Calculations on Ga4 N1 P2 Sb1 (P3m1) (-1% strain applied along the [11̄00] axis) with r2SCAN yield a mean transverse strain of 0.296 %.

With r2SCAN, we obtain for Ge1 Lu2 Mg1 O6 (R3) (+2.4% biaxial strain in (0001), no Poisson relaxation) a mean distance to the nearest neighbour of 2.002 Å, a shortest distance from O to its first shell of neighbours of 1.904 Å and a longest distance from O to its first shell of neighbours of 2.310 Å.